First-principles data

When a Si dangling bond (backed by one Ge, one O and one Si) with added O near the interface of HfO2/SiO2 on Si0.75Ge0.25(001) strained to Si (0.6 Å into Si0.75Ge0.25 from interface 1 (top (001) face of Si0.75Ge0.25, in contact with SiO2)) is calculated with TASK (remark: one site in one model; a metastable level in HSE06; a lower structure may be missing; the passivant also bonds to other atoms; the defect moves or rebonds away from this site; the same calculation in HSE06 missed its lab check), the thermodynamic charge-state transition energy (+1/0) from the valence band top of Si0.75Ge0.25 is 0.47 eV.
We ran TASK on a Si dangling bond (backed by two Si and one Ge) near the interface of SiO2 on Si0.75Ge0.25(110) strained to Si (0.9 Å into the Si0.75Ge0.25 from interface 2) (remark: one site in one model; the same calculation in HSE06 failed its lab check on Si and SiC) and found that its thermodynamic charge-state transition energy (0/-1) from the valence band top of Si0.75Ge0.25 is 0.78 eV.
When interstitial H near the Si0.75Ge0.25/Si(001) heterointerface, Si0.75Ge0.25 coherent with the Si substrate (1.3 Å from interface 1 into the Si, q = +1: bonded to 2 Si, q = -1: bonded to 1 Si) is calculated with TASK (remark: one site in one model; a metastable level in HSE06; the same calculation in HSE06 missed its lab check), the thermodynamic charge-state transition energy (+1/0) from the valence band top of Si0.75Ge0.25 is 0.48 eV and the thermodynamic charge-state transition energy (0/-1) from the valence band top of Si0.75Ge0.25 is 0.33 eV.